We ran r2SCAN on K$_2$Pt(H$_2$O$_2$)(CN)$_4$ (C2/c, no. 15) and found that its volume per atom is 15.8 Å3/atom.
When Mn3Co3Ga2 (Pmmm) is calculated with r2SCAN, the volume per atom is 12.8 Å3/atom.
When ZrCrB$_2$ (Amm2, no. 38) is calculated with r2SCAN, the volume per atom is 10.8 Å3/atom.
We ran r2SCAN on Sc2Zn3Al3 (Pm) and found that its volume per atom is 16.6 Å3/atom.
When LaY$_2$Al$_9$ (R$\bar{3}$m, no. 166) is calculated with r2SCAN, the volume per atom is 19.9 Å3/atom.
We ran r2SCAN+rVV10 on Ca6RhPd (C2/m) and found that its volume per atom is 33.7 Å3/atom.
We ran r2SCAN on SrLa$_2$Pd$_2$ (P4/mbm, no. 127) and found that its volume per atom is 28.4 Å3/atom.
When Cs$_4$TlBi$_3$ (Pmm2, no. 25) is calculated with r2SCAN+rVV10, the volume per atom is 50.0 Å3/atom.